Computed values

Calculations on the intermediate in the aqueous cleavage of the Ge-Si bond of Ge(OH)F2-SiH3 (a cluster model of SiGe) by OH⁻ (3 further explicit waters, etchant at 1 mol/L, associative path; at this point: adduct) with ωB97M-V/SMD//B3LYP-D4 yield a Ge–Si(leaving group) Wiberg bond index of 0.91, a charge of the central Ge in Knizia's intrinsic atomic orbital scheme of 1.38 e and a q_IAO(leaving Si) of 0.41 e.